Q: What does ωB97M-V/SMD//B3LYP-D4 with no outer waters give for [NbO(C3H2O4)(OH)2(H2O)]- in aqueous media (distorted octahedral, singlet, ligand bound by 2 carboxyl O; ligand, in any protonation state: malonate)?
A: The energy of the highest occupied molecular orbital is -10.038 eV, the ε_LUMO (orbital may be diffuse) is 0.747 eV, the continuum solvation free energy ΔG_solv is -316.5 kJ mol⁻¹ and the μ about the COM is 8.66 D.

Task: estimate the ωB97M-V/SMD//B3LYP-D4 with no outer waters result for [Zn(C3H2O4)(OH)(H2O)3]- in aqueous media (distorted trigonal bipyramidal, singlet, ligand bound by 1 carboxyl O; ligand, in any protonation state: malonate).
Answer: energy of the highest occupied molecular orbital -9.640 eV, ε_LUMO (orbital may be diffuse) 0.572 eV, continuum solvation free energy ΔG_solv -329.7 kJ mol⁻¹ and μ about the COM 10.34 D